Computed values

hydroxylated MgO(111), with 13.1 bridging OH per nm², reaction O-Mg(C5H5)* + O3 → O-Mg(C5H5O3)* (oxidant's insertion; following O-H* + MgCp2 → O-Mg(C5H5)* + CpH; the grafted Mg is bonded to one O and two OH of the surface), 0.91 nm² cell by r2SCAN+rVV10 (remark: not checked against measurements; an electron probably moves on adsorption; its electronic state is in doubt; the surface has already gained unpaired spins) => energy of adsorption before reaction, with negative values for bound states -0.72 eV
alpha-cristobalite SiO₂ (101) surface, single silanol coverage 4.9 /nm², reaction O-H* + CrCp2 → O-Cr(C5H5)* + CpH (first ligand exchange), surface supercell of 1.63 nm² by HSE06-D3(BJ)//r2SCAN+rVV10 (remark: not checked against measurements) => energy of adsorption before reaction, with negative values for bound states -0.79 eV, reaction energy ΔE, separated reactants → separated products 0.27 eV, reaction energy at the most stable site found, from separated reactants to separated products -0.42 eV, ΔE_rxn from the separated reactants to the adsorbed products, prior to desorption -0.36 eV, desorption energy of the gaseous product 0.63 eV